Computed values

When ScInS₂ (space group P6₃/mmc, no. 194) is calculated with r2SCAN (remark: has imaginary modes), the maximum imaginary frequency in the phonon spectrum (given as negative) is -36 cm-1 and the frequency of the highest phonon mode is 367 cm-1.
We ran r2SCAN on Ca₅Zn₃ (space group I4/mcm, no. 140) (remark: has imaginary modes) and found that its maximum imaginary frequency in the phonon spectrum (given as negative) is -34 cm-1 and its frequency of the highest phonon mode is 186 cm-1.